First-principles data

When MnZnGa$_{4}$O$_{8}$ (F-43m, no. 216) is calculated with PBEsol, the magnetization M is 0.36 μ_B/atom.